With DFT-r2SCAN, we obtain for Lu$_4$C$_3$ (Pm-3m) a shear modulus of 86.9 GPa and a Young's modulus of 212 GPa.

With DFT-PBEsol, we obtain for NaTlS$_2$ (I-42d) a formation energy of -0.55 eV/atom.

With PBEsol+U+V (U and V by linear response), we obtain for SrFe(SO$_4$)$_2$ (C2/m) a largest moment of an atom by PBEsol+U+V of 3.44 μB.

Calculations on HgV$_2$O$_6$ (I4/mmm) with r²SCAN+U yield a formation energy of -1.84 eV/atom.

With G₀W₀@r²SCAN, we obtain for Rb$_2$InGaF$_6$ (Fm-3m) a least direct gap by G0W0 from r2SCAN of 6.57 eV and an excess of the least direct gap over the band gap by G0W0 from r2SCAN of 0.37 eV.

With DFT-PBE, we obtain for ZnSnAs2 (Pna21) a net magnetic moment of 0.00 μB/atom.

Calculations on EuTiNbO$_6$ (P2$_1$2$_1$2$_1$) with DFT-r2SCAN yield a formation energy of -3.20 eV/atom.

With DFT-r2SCAN, we obtain for TaBe2C2 (I4/mmm) a formation energy of 0.06 eV/atom.